Relaxed structures from a DFT study of these cases:
- an O vacancy with added S near the interface of amorphous HfO2 on amorphous In2O3
- an O vacancy near the interface of amorphous HfO2 on amorphous In2O3

They can include metastable forms and reference structures, such as a clean host or a free molecule. Learned potentials proposed many of the starting structures, and made any amorphous part.

A periodic cell (Hf40In52O157S, charge +5, net moment 1 μB), relaxed in HSE06:
250
Lattice="11 0 0 0 11 0 0 0 26.2338" pbc="T T T"
O 10.847 9.369 0.028
O 5.978 9.481 0.091
Hf 5.345 5.512 0.182
O 3.55 6.445 0.302
O 0.955 0.733 0.425
O 9.474 7.081 0.432
Hf 7.536 8.092 0.39
In 9.716 0.081 0.69
O 7.665 0.715 0.727
O 10.733 4.457 0.713
O 2.531 3.568 0.876
In 1.597 5.532 0.928
O 2.786 9.777 1.085
In 0.617 2.67 1.21
In 5.647 0.287 1.381
O 3.725 1.284 1.548
O 6.011 7.203 1.469
In 3.851 8.093 1.561
O 8.588 9.249 1.728
O 9.78 1.81 1.93
O 5.356 4.631 1.979
In 10.723 8.297 1.997
In 7.87 2.862 2.056
O 1.677 7.422 2.077
In 2.068 0.166 2.478
O 6.074 1.978 2.6
In 4.158 3.036 2.677
O 8.142 4.876 2.66
O 1.027 4.987 2.943
O 0.19 10.139 3.024
O 1.254 1.992 3.162
O 5.505 10.199 3.217
In 6.324 5.933 3.348
In 7.37 9.346 3.396
In 10 5.253 3.471
O 4.178 7.464 3.53
O 10.183 7.339 3.759
In 2.233 6.532 3.91
In 10.18 1.565 3.98
O 3.473 4.484 4.118
O 8.172 2.274 4.165
O 7.258 7.541 4.222
O 2.587 10.636 4.503
In 6.262 1.071 4.606
O 4.316 2.029 4.641
In 1.586 3.615 4.551
O 10.471 3.533 4.723
In 4.118 9.113 4.888
O 7.832 10.632 4.897
In 0.704 9.668 5.047
O 6.335 5.054 5.341
O 2.149 8.15 5.328
In 8.922 7.504 5.515
O 9.18 5.486 5.599
O 1.393 5.593 5.616
O 10.601 0.514 5.675
In 8.152 3.679 5.721
In 4.707 3.772 5.804
In 3.142 0.927 6.147
O 4.988 10.705 6.146
O 6.589 2.436 6.304
O 1.736 2.563 6.342
O 10.233 8.925 6.391
O 4.548 7.962 6.657
In 8.889 10.555 6.665
In 10.812 4.934 6.815
In 2.63 6.795 7.001
O 7.553 7.866 7.036
In 5.961 6.387 7.134
O 4.133 5.258 7.207
In 0.267 1.649 7.517
O 4.115 2.395 7.457
O 9.67 3.234 7.49
O 1.802 10.972 7.62
In 5.583 9.439 7.878
In 5.92 1.464 7.989
O 7.317 10.811 8.064
O 1.477 5.049 8.153
O 10.035 0.178 8.361
O 9.8 6.051 8.402
O 1.497 7.764 8.416
In 0.385 9.475 8.545
In 2.921 3.689 8.55
O 7.189 5.175 8.552
O 4.62 0.003 9.034
In 8.176 7.315 8.991
O 5.973 7.769 9.052
O 1.451 2.229 9.338
In 8.991 4.062 9.371
In 0.564 6.254 9.541
In 2.633 0.45 9.633
O 9.594 8.861 9.577
O 6.428 2.339 9.763
In 8.567 10.931 9.955
O 4.04 4.337 10.097
In 6.055 4.415 10.154
O 1.365 10.019 10.402
O 10.65 4.62 10.505
O 9.377 1.968 10.567
O 6.631 10.079 10.848
In 5.483 0.86 10.98
In 0.375 2.781 11.126
O 7.944 7.395 11.11
In 5.684 8.045 11.116
O 7.902 4.336 11.247
O 3.597 7.464 11.188
O 3.517 1.226 11.4
O 0.585 7.128 11.394
O 5.781 5.935 11.642
In 9.756 8.299 11.675
In 2.035 8.64 11.796
In 3.717 5.462 11.871
O 9.055 10.313 11.946
O 1.929 4.309 11.975
In 8.314 2.622 12.368
O 6.784 1.222 12.513
In 7.685 5.954 12.643
In 0.206 5.445 12.733
O 0.924 1.543 12.791
In 2.953 2.496 13.02
O 10.251 3.636 12.99
O 4.555 3.774 13.109
In 7.218 10.27 13.106
O 5.824 8.719 13.154
O 0.184 9.071 13.178
In 10.449 0.009 13.28
O 9.553 6.812 13.278
O 3.115 9.172 13.471
O 9.21 1.537 14.021
O 7.281 3.547 14.132
O 3.969 6.201 14.069
O 1.608 3.862 14.524
O 6.756 6.072 14.494
Hf 0.089 2.655 14.634
O 0.832 6.449 14.564
O 8.748 9.294 14.628
O 3.513 1.236 14.698
Hf 5.51 4.357 14.74
Hf 4.525 8.208 14.653
In 2.237 10.548 14.7
Hf 10.464 7.985 14.943
O 6.819 0.344 15.102
O 0.418 0.559 15.136
Hf 2.518 5.592 15.295
Hf 7.918 2.245 15.57
O 1.103 8.992 15.628
O 9.704 3.586 15.74
O 6.205 8.458 15.809
O 3.7 4.008 15.927
O 3.881 9.832 15.915
Hf 4.949 0.606 16.099
O 5.907 2.637 16.197
O 9.261 6.578 16.209
Hf 7.189 6.853 16.348
O 3.209 7.263 16.266
Hf 7.981 10.059 16.377
O 8.956 0.862 16.654
O 5.766 5.418 16.654
O 0.971 2.299 16.803
O 9.963 9.613 16.953
Hf 10.916 0.563 17.193
Hf 9.397 4.777 17.313
Hf 2.115 8.608 17.34
Hf 2.795 2.885 17.365
O 6.173 10.661 17.446
O 8.028 3.263 17.482
O 1.995 5.079 17.509
O 3.643 1.069 17.662
O 7.818 8.386 17.767
Hf 6.275 4.034 17.961
O 0.467 7.718 18.008
O 1.497 10.557 17.969
O 7.662 5.678 18.249
O 4.517 3.303 18.524
S 2.286 6.074 18.6
Hf 9.842 8.588 18.734
O 10.566 4.41 18.769
O 8.361 10.438 18.954
O 10.565 1.454 19.099
O 3.191 8.943 19.062
Hf 6.56 9.614 19.07
O 2.188 3.065 19.429
Hf 3.003 10.857 19.389
O 3.432 5.654 19.506
O 5.933 7.826 19.77
O 9.142 7.144 19.989
O 4.981 10.563 19.965
Hf 0.266 3.166 20.121
O 6.252 4.351 20.089
O 10.441 9.88 20.191
Hf 9.187 0.619 20.314
Hf 7.225 6.283 20.258
Hf 4.099 3.417 20.439
O 7.314 1.524 20.688
O 3.741 1.467 20.915
O 0.588 7.721 21.085
O 1.945 10.601 21.151
O 9.634 2.481 21.329
O 0.458 4.897 21.324
Hf 2.046 6.422 21.29
O 6.859 9.834 21.257
O 8.531 5.065 21.366
Hf 5.696 0.644 21.6
Hf 5.079 8.357 21.623
Hf 7.556 3.352 21.79
O 5.716 6.467 21.81
O 3.229 4.622 21.855
Hf 9.921 6.542 21.868
O 1.141 2.341 22.007
Hf 0.36 9.629 22.026
O 5.457 2.762 22.093
O 7.94 7.484 22.1
O 3.298 7.622 22.266
O 9.477 10.902 22.25
O 4.317 10.473 22.622
Hf 2.564 0.903 22.693
O 9.951 8.448 22.927
Hf 8.021 9.463 22.953
O 1.206 6.216 23.106
Hf 1.452 4.083 23.216
Hf 10.207 1.717 23.334
O 6.694 4.563 23.294
O 8.253 2.471 23.443
O 6.765 0.123 23.539
O 0.787 0.21 23.495
O 6.013 8.567 23.456
Hf 4.612 4.274 23.559
Hf 6.896 6.513 23.599
O 3.112 2.666 23.684
O 9.372 6.119 23.962
O 1.201 8.744 24.006
O 10.963 3.324 24.245
O 4.926 6.201 24.333
Hf 2.718 7.037 24.433
O 2.798 4.951 24.463
Hf 5.009 10.165 24.616
O 3.131 0.351 24.717
O 8.29 8.654 24.819
Hf 10.425 7.803 24.897
O 9.341 0.807 24.962
Hf 7.44 1.633 25.147
O 3.52 8.823 25.072
O 5.056 3.721 25.45
O 5.44 1.03 25.542
Hf 1.767 10.077 25.531
O 1.046 6.823 25.624
O 7.167 6.196 25.66
In 3.571 2.204 25.824
In 9.14 4.983 25.794
O 7.907 3.35 26.179

A periodic cell (Hf40In52O157S, charge +4), relaxed in HSE06:
250
Lattice="11 0 0 0 11 0 0 0 26.2338" pbc="T T T"
Hf 5.306 5.516 0.206
O 5.703 9.393 0.197
O 0.928 0.783 0.447
O 3.58 6.523 0.36
O 9.407 7.157 0.389
Hf 7.535 8.036 0.357
O 10.786 4.469 0.622
In 9.704 0.156 0.655
O 7.639 0.682 0.65
O 2.589 3.604 0.936
In 1.607 5.596 0.889
O 2.686 9.742 1.061
In 0.653 2.73 1.291
In 5.649 0.296 1.367
In 4.088 8.262 1.437
O 6.127 7.136 1.547
O 3.72 1.267 1.558
O 8.539 9.276 1.716
O 9.765 1.866 1.924
In 7.871 2.913 2.047
O 5.414 4.611 1.979
In 10.624 8.34 1.988
O 1.487 7.399 2.062
In 2.045 0.149 2.468
O 6.094 1.984 2.571
In 4.165 3.043 2.675
O 8.177 4.859 2.756
O 1.018 4.93 2.918
O 0.144 10.175 3.044
O 1.255 1.981 3.198
O 5.515 10.21 3.21
In 6.394 5.905 3.367
O 4.099 7.573 3.42
In 7.367 9.317 3.4
In 10.036 5.282 3.52
In 2.218 6.58 3.838
O 10.081 7.375 3.763
In 10.178 1.553 3.98
O 3.489 4.492 4.119
O 8.173 2.255 4.163
O 7.169 7.559 4.317
O 2.577 10.646 4.503
In 6.289 1.063 4.597
O 4.346 2.026 4.635
In 1.597 3.631 4.569
O 10.468 3.526 4.755
In 4.117 9.115 4.869
O 7.846 10.61 4.902
In 0.698 9.673 5.051
O 2.145 8.154 5.318
O 6.361 5.036 5.361
In 8.895 7.518 5.541
O 9.188 5.498 5.636
O 1.374 5.617 5.572
O 10.61 0.529 5.697
In 8.182 3.668 5.717
In 4.729 3.763 5.803
In 3.16 0.924 6.147
O 4.991 10.691 6.139
O 6.622 2.418 6.313
O 1.762 2.57 6.357
O 10.238 8.927 6.402
O 4.561 7.949 6.64
In 8.908 10.567 6.676
In 10.825 4.94 6.83
In 2.637 6.79 6.968
O 7.558 7.867 7.082
O 4.138 5.249 7.197
In 5.97 6.376 7.161
In 0.295 1.649 7.544
O 4.144 2.387 7.459
O 9.704 3.23 7.519
O 1.827 10.976 7.641
In 5.607 9.426 7.869
In 5.947 1.455 8.002
O 1.5 5.052 8.138
O 7.339 10.804 8.065
O 10.063 0.169 8.383
O 9.827 6.035 8.444
O 1.519 7.755 8.404
In 2.944 3.687 8.547
O 7.21 5.176 8.574
In 0.418 9.471 8.569
In 8.201 7.304 9.017
O 4.655 10.99 9.043
O 5.975 7.765 9.069
O 1.492 2.226 9.368
In 9.044 4.053 9.403
In 0.609 6.253 9.557
O 9.64 8.842 9.603
In 2.673 0.44 9.656
O 6.446 2.329 9.78
In 8.611 10.907 9.984
O 4.059 4.359 10.087
In 6.083 4.395 10.174
O 1.416 9.995 10.427
O 10.721 4.609 10.533
O 9.427 1.955 10.59
O 6.705 10.075 10.846
In 5.533 0.837 11.004
O 7.986 7.393 11.123
In 5.723 8.03 11.135
In 0.426 2.768 11.182
O 3.638 7.446 11.228
O 7.951 4.315 11.257
O 3.565 1.185 11.429
O 0.635 7.123 11.413
O 5.827 5.913 11.654
In 9.813 8.277 11.713
In 2.088 8.632 11.847
In 3.759 5.433 11.901
O 9.134 10.281 11.975
O 1.978 4.281 12.075
In 8.373 2.606 12.397
O 6.846 1.194 12.53
In 7.746 5.944 12.639
O 0.971 1.525 12.841
In 0.241 5.431 12.773
O 10.31 3.607 13.027
In 3.008 2.436 13.078
O 4.627 3.704 13.056
In 7.291 10.254 13.146
O 5.885 8.719 13.151
O 9.604 6.8 13.294
O 0.278 9.046 13.265
In 10.514 10.972 13.329
O 3.164 9.13 13.532
O 9.264 1.506 14.032
O 7.336 3.516 14.147
O 4.071 6.138 14.087
O 6.834 6.083 14.478
O 0.894 6.431 14.57
O 8.828 9.299 14.645
Hf 0.119 2.583 14.699
O 1.615 3.812 14.661
Hf 5.554 4.361 14.695
Hf 4.607 8.184 14.679
O 3.509 1.197 14.764
In 2.292 10.427 14.854
Hf 10.554 7.987 15.017
O 6.876 0.329 15.145
O 0.487 0.457 15.194
Hf 2.568 5.554 15.316
Hf 7.961 2.226 15.599
O 9.726 3.569 15.753
O 3.808 3.933 15.823
O 6.308 8.458 15.812
O 1.222 8.837 15.824
O 4.037 9.817 15.928
Hf 4.985 0.624 16.137
O 5.964 2.607 16.232
O 9.337 6.57 16.241
O 3.3 7.276 16.218
Hf 7.267 6.839 16.342
Hf 8.056 10.051 16.406
O 9.089 0.834 16.589
O 5.868 5.378 16.589
O 0.968 2.209 16.852
O 10.06 9.486 16.931
Hf 10.97 0.466 17.277
Hf 2.79 2.919 17.308
Hf 9.418 4.75 17.326
O 2.248 5.134 17.437
O 8.056 3.23 17.52
O 6.203 10.697 17.501
Hf 2.178 8.398 17.586
O 3.666 1.072 17.712
O 7.872 8.379 17.789
Hf 6.282 4.02 17.946
O 1.581 10.409 18.089
O 7.67 5.662 18.25
S 3.314 6.075 18.226
O 0.557 7.597 18.285
O 4.463 3.39 18.488
O 10.614 4.375 18.736
O 8.489 10.514 18.723
Hf 9.886 8.555 18.782
O 10.544 1.39 19.133
Hf 6.69 9.659 19.065
O 2.15 2.973 19.412
O 3.216 8.845 19.461
Hf 3.039 10.877 19.471
O 5.939 7.89 19.639
O 3.143 5.516 19.722
O 9.06 7.18 19.994
Hf 0.239 3.114 20.09
O 6.183 4.394 20.078
O 5.022 10.402 20.133
Hf 7.147 6.318 20.236
O 10.338 9.876 20.247
Hf 9.053 0.589 20.328
Hf 3.996 3.487 20.4
O 7.211 1.687 20.58
O 3.756 1.477 20.833
O 7.294 10.163 21.037
Hf 1.879 6.417 21.128
O 0.445 7.755 21.095
O 1.867 10.686 21.163
O 9.566 2.458 21.296
O 0.381 4.907 21.276
O 8.496 5.081 21.303
Hf 4.721 8.378 21.292
Hf 5.713 0.713 21.606
O 5.533 6.58 21.634
Hf 7.47 3.429 21.749
O 3.131 4.599 21.932
Hf 9.835 6.56 21.876
O 1.057 2.386 22.046
O 5.383 2.781 22.13
O 7.841 7.48 22.081
Hf 0.309 9.662 22.068
O 3.106 7.62 22.186
O 9.494 10.955 22.298
O 4.214 10.685 22.645
Hf 2.522 0.962 22.722
O 9.845 8.489 22.944
Hf 7.967 9.483 22.859
O 1.123 6.229 23.054
O 5.821 8.729 23.129
Hf 1.391 4.159 23.203
O 6.555 4.724 23.169
Hf 10.161 1.748 23.261
O 8.184 2.57 23.423
O 6.728 0.165 23.47
O 0.767 0.271 23.544
Hf 6.597 6.691 23.525
Hf 4.516 4.286 23.551
O 3.03 2.696 23.739
O 9.423 6.126 23.947
O 1.116 8.785 23.954
O 10.774 3.467 24.182
O 4.704 6.27 24.216
Hf 2.631 7.065 24.319
O 2.663 4.97 24.543
Hf 4.915 10.19 24.549
O 8.027 8.676 24.743
O 3.085 0.381 24.767
O 9.316 0.898 24.931
Hf 10.365 7.804 24.896
O 3.438 8.856 24.965
Hf 7.399 1.648 25.101
O 5.027 3.753 25.434
In 9.354 4.65 25.418
O 5.42 1.019 25.511
O 6.962 6.301 25.529
Hf 1.699 10.094 25.52
O 1.012 6.895 25.59
In 3.549 2.215 25.849
O 7.903 3.362 26.141
O 10.766 9.433 26.214

A periodic cell (Hf40In52O157S, charge +3, net moment 1 μB), relaxed in HSE06:
250
Lattice="11 0 0 0 11 0 0 0 26.2338" pbc="T T T"
O 5.922 9.47 0.119
Hf 5.405 5.601 0.247
O 9.568 7.224 0.316
Hf 7.692 8.12 0.302
O 10.958 4.546 0.393
O 1.036 0.842 0.543
O 3.733 6.574 0.567
In 9.839 0.22 0.709
O 7.741 0.796 0.751
In 1.715 5.705 0.776
O 2.671 3.688 0.962
O 2.793 9.74 1.111
In 5.718 0.362 1.363
In 0.729 2.881 1.36
In 4.307 8.368 1.55
O 3.78 1.327 1.571
O 6.303 7.269 1.615
O 8.628 9.328 1.722
O 9.852 1.996 1.942
In 10.677 8.35 1.924
O 5.537 4.637 2.016
In 7.904 2.943 2.052
O 1.475 7.343 2.125
In 2.101 0.19 2.451
O 6.133 1.991 2.647
In 4.213 3.107 2.656
O 0.974 4.823 2.848
O 8.224 4.86 2.851
O 5.426 10.004 2.979
O 0.177 10.197 2.991
O 1.303 1.991 3.248
In 7.345 9.281 3.325
In 6.43 5.957 3.395
O 4.188 7.497 3.494
In 10.087 5.351 3.557
In 2.305 6.521 3.81
O 10.065 7.448 3.761
In 10.229 1.609 3.981
O 3.494 4.527 4.111
O 8.215 2.249 4.195
O 7.149 7.603 4.388
O 2.585 10.631 4.494
In 6.317 1.12 4.639
O 4.347 2.058 4.638
In 1.618 3.634 4.572
O 10.488 3.561 4.835
In 4.107 9.093 4.872
O 7.761 10.58 4.87
In 0.685 9.639 4.981
O 2.142 8.137 5.287
O 6.358 5.05 5.385
O 1.357 5.621 5.528
O 9.183 5.539 5.647
In 8.886 7.552 5.555
O 10.588 0.511 5.664
In 8.176 3.705 5.69
In 4.722 3.777 5.815
In 3.152 0.918 6.118
O 5.003 10.698 6.09
O 6.62 2.45 6.332
O 1.755 2.557 6.358
O 10.236 8.95 6.405
In 8.875 10.587 6.632
O 4.532 7.963 6.663
In 10.812 4.893 6.792
In 2.606 6.786 6.94
In 5.938 6.387 7.148
O 7.529 7.89 7.101
O 4.111 5.259 7.186
In 0.269 1.62 7.507
O 4.125 2.383 7.457
O 9.661 3.207 7.51
O 1.806 10.946 7.596
In 5.611 9.415 7.86
In 5.924 1.452 7.994
O 1.478 5.012 8.091
O 7.318 10.806 8.053
O 10.029 0.153 8.355
O 9.785 6.019 8.428
O 1.462 7.718 8.373
In 0.36 9.439 8.503
In 2.904 3.647 8.565
O 7.172 5.173 8.564
In 8.147 7.274 9.018
O 4.629 10.973 9.003
O 5.93 7.749 9.081
O 1.444 2.173 9.332
In 8.99 4.05 9.36
In 0.577 6.188 9.513
In 2.635 0.386 9.598
O 9.564 8.853 9.588
O 6.405 2.321 9.776
In 8.565 10.877 9.987
O 4.035 4.371 10.067
In 6.046 4.392 10.159
O 1.379 9.942 10.361
O 10.688 4.513 10.464
O 9.355 1.864 10.59
O 6.615 10.055 10.853
In 5.471 0.831 10.982
In 0.352 2.644 11.141
O 7.917 7.342 11.123
O 7.91 4.287 11.232
In 5.676 8.015 11.151
O 3.59 7.414 11.253
O 3.5 1.192 11.356
O 0.561 7.056 11.356
In 9.732 8.248 11.649
O 5.775 5.891 11.668
In 2 8.581 11.8
O 1.95 4.213 11.886
In 3.716 5.404 11.923
O 8.996 10.238 12.037
In 8.316 2.573 12.375
O 6.753 1.205 12.531
In 0.239 5.319 12.647
In 7.658 5.871 12.665
O 0.916 1.409 12.827
In 2.947 2.446 13.009
O 10.265 3.537 12.95
O 4.568 3.709 13.101
O 0.164 8.974 13.123
O 9.532 6.712 13.224
O 5.82 8.688 13.198
In 7.164 10.271 13.177
In 10.395 10.877 13.426
O 3.071 9.086 13.504
O 9.224 1.497 14.029
O 7.265 3.542 14.126
O 4.008 6.081 14.14
O 1.648 3.74 14.407
O 0.838 6.322 14.432
O 3.659 1.097 14.549
O 6.781 6.057 14.534
Hf 0.119 2.556 14.663
Hf 4.471 8.09 14.683
In 2.253 10.537 14.658
Hf 5.448 4.357 14.759
Hf 10.419 7.772 14.829
O 8.845 9.241 14.796
O 6.924 0.329 15.157
O 0.483 0.459 15.206
Hf 2.41 5.463 15.416
Hf 7.931 2.244 15.557
O 1.001 8.795 15.59
O 9.699 3.611 15.669
O 6.032 8.366 15.913
O 3.657 3.935 15.983
O 3.715 9.789 16.038
Hf 4.915 0.668 16.127
O 5.907 2.626 16.202
O 9.278 6.525 16.188
O 3.212 7.204 16.233
Hf 7.166 6.867 16.384
Hf 8.165 10.168 16.512
O 9.142 0.945 16.627
O 0.924 2.362 16.699
O 5.737 5.41 16.67
Hf 2.107 8.579 17.158
O 10.161 9.741 17.18
Hf 9.399 4.737 17.254
O 1.637 5.093 17.275
Hf 0.07 0.646 17.415
O 8.015 3.277 17.447
O 6.206 10.721 17.45
O 3.718 1.188 17.628
Hf 2.575 3.222 17.61
O 7.895 8.424 17.745
Hf 6.238 4.032 17.962
O 0.576 7.542 18.147
O 1.659 10.374 18.085
O 7.653 5.667 18.227
O 4.43 3.435 18.579
O 10.582 4.429 18.793
Hf 9.897 8.65 18.849
O 8.415 10.449 18.887
O 3.402 8.279 19.001
O 10.242 1.484 19.108
O 1.692 1.821 19.107
Hf 6.572 9.687 19.073
S 3.466 6.732 19.243
Hf 1.03 5.855 19.323
Hf 2.972 0.313 19.373
O 2.233 4.15 19.594
O 6.024 7.915 19.747
O 9.196 7.067 19.908
O 6.2 4.436 20.096
O 4.847 10.403 20.078
Hf 0.305 2.952 20.171
Hf 7.241 6.343 20.252
O 10.47 9.832 20.347
Hf 9.017 0.59 20.445
O 7.249 1.72 20.627
Hf 4.223 3.62 20.554
O 0.659 7.389 20.747
O 3.816 1.652 20.834
O 7.121 10.164 21.097
O 0.307 4.891 21.186
O 2.02 10.661 21.168
O 9.648 2.457 21.359
O 8.488 5.098 21.369
Hf 4.875 8.396 21.544
Hf 5.707 0.725 21.617
O 5.637 6.58 21.748
Hf 0.932 9.056 21.797
Hf 7.542 3.425 21.861
O 3.314 4.682 21.95
Hf 9.964 6.507 21.891
O 1.194 2.446 21.971
O 7.942 7.562 22.013
O 5.485 2.808 22.194
O 3.044 8.018 22.183
O 9.335 0.09 22.39
O 10.096 8.514 22.73
O 4.287 10.738 22.683
Hf 2.547 1.023 22.807
Hf 8.118 9.518 22.842
Hf 1.402 4.422 23.006
Hf 10.28 1.723 23.323
O 6.611 4.705 23.276
O 0.628 6.375 23.275
O 5.951 8.722 23.269
O 6.776 0.213 23.516
O 8.285 2.656 23.52
Hf 4.543 4.398 23.623
Hf 6.833 6.659 23.554
O 0.882 0.5 23.753
O 3.077 2.78 23.785
O 9.15 6.206 23.919
O 1.265 8.927 23.869
O 10.841 3.585 23.992
Hf 2.722 7.261 24.174
O 4.825 6.351 24.283
O 2.642 5.201 24.401
Hf 5.041 10.271 24.593
O 8.315 8.764 24.702
O 3.202 0.414 24.829
Hf 10.517 7.803 24.753
O 9.421 1.011 25.033
O 3.565 8.906 25
Hf 7.492 1.69 25.145
In 9.423 4.625 25.286
O 4.993 3.862 25.524
O 5.511 1.115 25.569
O 7.05 6.407 25.586
O 1.27 7.239 25.638
Hf 1.793 10.117 25.564
In 3.57 2.27 25.86
O 7.945 3.442 26.162
O 10.854 9.501 26.152

A periodic cell (Hf40In52O157S, charge +2), relaxed in HSE06:
250
Lattice="11 0 0 0 11 0 0 0 26.2338" pbc="T T T"
O 5.784 9.464 0.201
Hf 5.381 5.569 0.25
O 9.502 7.225 0.303
Hf 7.639 8.093 0.298
O 10.902 4.522 0.386
O 3.684 6.522 0.522
O 0.974 0.831 0.556
In 9.785 0.216 0.697
O 7.697 0.782 0.731
In 1.665 5.667 0.761
O 2.642 3.667 0.96
O 2.697 9.73 1.119
In 5.685 0.363 1.369
In 0.689 2.867 1.363
In 4.207 8.339 1.408
O 3.747 1.31 1.576
O 6.278 7.239 1.602
O 8.595 9.331 1.703
O 9.819 1.974 1.945
In 10.651 8.354 1.912
In 7.889 2.938 2.039
O 5.501 4.657 2.028
O 1.429 7.306 2.115
In 2.065 0.189 2.463
O 6.098 2.042 2.604
In 4.185 3.108 2.655
O 0.948 4.789 2.831
O 8.223 4.853 2.84
O 0.156 10.18 3.022
O 5.551 10.252 3.202
O 1.273 1.985 3.255
In 6.461 5.958 3.38
O 4.146 7.62 3.399
In 7.39 9.307 3.354
In 10.083 5.347 3.558
O 10.019 7.443 3.737
In 2.317 6.538 3.794
In 10.202 1.579 3.989
O 3.472 4.557 4.103
O 8.188 2.223 4.163
O 7.127 7.615 4.389
O 2.583 10.641 4.507
In 6.284 1.057 4.582
O 4.319 2.072 4.627
In 1.598 3.637 4.57
O 10.458 3.544 4.833
In 4.134 9.13 4.858
O 7.838 10.582 4.904
In 0.699 9.641 5.005
O 2.165 8.134 5.282
O 6.361 5.052 5.37
O 1.325 5.632 5.504
O 9.17 5.534 5.641
In 8.884 7.553 5.553
O 10.616 0.516 5.686
In 8.172 3.683 5.66
In 4.732 3.773 5.802
In 3.151 0.932 6.129
O 5.001 10.722 6.129
O 6.609 2.432 6.29
O 1.756 2.574 6.362
O 10.258 8.931 6.413
O 4.559 7.971 6.64
In 8.907 10.576 6.664
In 10.802 4.9 6.798
In 2.612 6.785 6.926
In 5.952 6.388 7.149
O 7.547 7.887 7.109
O 4.119 5.266 7.166
In 0.283 1.627 7.525
O 4.135 2.394 7.457
O 9.672 3.202 7.514
O 1.823 10.955 7.617
In 5.624 9.415 7.87
In 5.938 1.445 7.971
O 1.491 5.024 8.079
O 7.336 10.804 8.064
O 10.058 0.148 8.38
O 9.809 6.024 8.423
O 1.494 7.722 8.377
In 0.393 9.44 8.537
In 2.918 3.66 8.565
O 7.19 5.175 8.563
In 8.176 7.272 9.025
O 4.648 10.975 9.015
O 5.946 7.744 9.082
O 1.468 2.186 9.341
In 9.007 4.029 9.37
In 0.6 6.196 9.52
In 2.659 0.398 9.62
O 9.601 8.842 9.605
O 6.42 2.322 9.755
In 8.589 10.874 10.005
O 4.055 4.392 10.056
In 6.068 4.389 10.162
O 1.418 9.941 10.388
O 10.702 4.529 10.46
O 9.382 1.879 10.586
O 6.663 10.053 10.838
In 5.51 0.825 10.977
O 7.955 7.337 11.126
In 0.385 2.678 11.156
O 7.932 4.285 11.234
In 5.71 8.005 11.156
O 3.624 7.413 11.268
O 3.54 1.19 11.368
O 0.596 7.074 11.363
O 5.808 5.879 11.674
In 9.773 8.242 11.684
In 2.048 8.586 11.84
O 1.964 4.233 11.886
In 3.744 5.39 11.936
O 9.054 10.229 12.043
In 8.351 2.578 12.386
O 6.804 1.189 12.516
In 0.266 5.338 12.673
In 7.705 5.875 12.67
O 0.932 1.431 12.821
O 10.284 3.556 12.957
In 2.972 2.399 13.052
O 4.59 3.668 13.098
O 5.876 8.684 13.18
O 0.239 8.978 13.184
In 7.218 10.265 13.196
O 9.577 6.731 13.251
In 10.449 10.884 13.429
O 3.127 9.075 13.545
O 9.259 1.496 14.028
O 7.293 3.527 14.125
O 4.065 6.051 14.12
O 1.67 3.737 14.404
O 0.883 6.337 14.443
O 6.822 6.051 14.529
O 3.649 1.047 14.592
Hf 0.144 2.549 14.673
Hf 5.478 4.347 14.749
Hf 4.536 8.075 14.688
O 8.905 9.256 14.783
In 2.275 10.435 14.802
Hf 10.508 7.81 14.896
O 6.951 0.324 15.158
O 0.515 0.441 15.214
Hf 2.454 5.457 15.418
Hf 7.962 2.236 15.569
O 9.726 3.612 15.669
O 1.113 8.741 15.729
O 6.13 8.382 15.88
O 3.687 3.913 15.966
Hf 4.938 0.646 16.148
O 3.827 9.757 16.095
O 5.94 2.62 16.208
O 9.326 6.528 16.199
O 3.285 7.2 16.175
Hf 7.218 6.86 16.381
Hf 8.2 10.158 16.509
O 9.179 0.936 16.614
O 5.778 5.404 16.648
O 0.94 2.35 16.692
O 10.188 9.716 17.159
Hf 9.435 4.735 17.261
O 1.676 5.079 17.259
Hf 2.245 8.452 17.332
Hf 0.106 0.628 17.431
O 8.049 3.271 17.45
O 6.248 10.732 17.47
Hf 2.592 3.208 17.599
O 3.748 1.174 17.655
O 7.937 8.421 17.741
Hf 6.261 4.026 17.946
O 1.693 10.338 18.048
O 7.684 5.657 18.217
O 0.585 7.516 18.178
O 4.437 3.47 18.552
O 10.617 4.439 18.796
O 8.466 10.456 18.849
Hf 9.922 8.651 18.854
O 10.223 1.498 19.09
O 1.667 1.758 19.082
Hf 6.624 9.694 19.078
S 3.437 6.792 19.211
Hf 2.977 0.265 19.379
Hf 1.079 5.867 19.379
O 3.338 8.482 19.356
O 2.228 4.098 19.584
O 6.045 7.902 19.656
O 9.16 7.104 19.915
Hf 0.302 2.94 20.145
O 6.211 4.425 20.076
O 4.901 10.402 20.128
Hf 7.227 6.34 20.232
O 10.486 9.854 20.345
Hf 9.001 0.599 20.446
Hf 4.212 3.636 20.527
O 7.236 1.762 20.627
O 3.833 1.67 20.76
O 0.592 7.4 20.759
O 7.232 10.243 21.037
O 0.31 4.896 21.189
O 2.015 10.675 21.201
O 8.495 5.092 21.338
Hf 4.648 8.241 21.291
O 9.648 2.453 21.356
Hf 5.704 0.726 21.601
O 5.579 6.538 21.663
Hf 0.911 9.063 21.811
Hf 7.507 3.455 21.854
Hf 9.928 6.514 21.884
O 1.174 2.454 21.965
O 3.274 4.659 21.951
O 7.889 7.554 21.996
O 5.457 2.833 22.196
O 2.9 8.013 22.215
O 9.333 0.086 22.395
O 10.045 8.518 22.747
O 4.243 10.935 22.736
Hf 2.502 1.061 22.821
Hf 8.072 9.525 22.798
Hf 1.375 4.421 23.001
O 5.778 8.765 23.063
O 6.578 4.77 23.247
Hf 10.245 1.725 23.315
O 0.604 6.385 23.279
O 6.766 0.187 23.503
O 8.248 2.673 23.517
Hf 6.71 6.751 23.521
Hf 4.515 4.405 23.598
O 0.848 0.52 23.788
O 3.046 2.794 23.803
O 9.14 6.213 23.922
O 1.199 8.937 23.899
O 10.81 3.586 23.985
O 4.747 6.384 24.227
Hf 2.667 7.254 24.172
O 2.603 5.197 24.407
Hf 4.976 10.263 24.538
Hf 10.487 7.767 24.743
O 8.082 8.714 24.651
O 3.15 0.411 24.871
O 9.376 1.008 25.023
O 3.514 8.902 25.016
Hf 7.45 1.681 25.125
In 9.373 4.609 25.254
O 5.48 1.092 25.544
O 4.979 3.856 25.503
O 6.973 6.403 25.552
O 1.212 7.215 25.648
Hf 1.722 10.139 25.559
In 3.558 2.263 25.857
O 7.903 3.436 26.155
O 10.782 9.49 26.151
